We ran r2SCAN on Ti6InAl [P-6m2] and found that its elastic constant C11 is 165 GPa, its elastic constant C12 is 107 GPa, its elastic constant C13 is 56.1 GPa, its elastic constant C33 is 212 GPa and its elastic constant C44 is 53.7 GPa. When Co2P2O7·2H2O [P21/c] is calculated with r2SCAN+U, the elastic constant C44 is 47.0 GPa, the elastic constant C55 is 32.7 GPa, the elastic constant C66 is 32.1 GPa, the elastic constant C15 is -11.6 GPa, the elastic constant C25 is -8.9 GPa and the elastic constant C35 is -3.2 GPa. When Zr2MnPt [P4/mmm] is calculated with r2SCAN, the elastic constant C11 is 170 GPa, the elastic constant C12 is 92.7 GPa, the elastic constant C13 is 98.4 GPa, the elastic constant C33 is 165 GPa, the elastic constant C44 is 52.2 GPa and the elastic constant C66 is 43.3 GPa. We ran r2SCAN on SnV3S6 [P63/mcm] and found that its elastic constant C11 is 132 GPa, its elastic constant C12 is 24.4 GPa, its elastic constant C13 is 20.0 GPa, its elastic constant C33 is 93.8 GPa and its elastic constant C44 is 28.5 GPa. We ran r2SCAN+U on BiNiO(AsO4) [P-1] and found that its elastic constant C11 is 139 GPa, its elastic constant C12 is 49.4 GPa, its elastic constant C13 is 46.1 GPa, its elastic constant C22 is 154 GPa, its elastic constant C23 is 47.7 GPa and its elastic constant C33 is 135 GPa. We ran r2SCAN on glaserite-type K3ScV2O8 and found that its elastic constant C11 is 141 GPa, its elastic constant C12 is 38.8 GPa, its elastic constant C13 is 17.1 GPa, its elastic constant C33 is 95.2 GPa, its elastic constant C44 is 19.3 GPa and its elastic constant C14 is -6.2 GPa. We ran r2SCAN on VW6Mo [Cmmm] and found that its elastic constant C44 is 167 GPa, its elastic constant C55 is 130 GPa and its elastic constant C66 is 130 GPa. When KB5O7(OH)2 [P21/c] is calculated with r2SCAN, the elastic constant C46 is 0.7 GPa.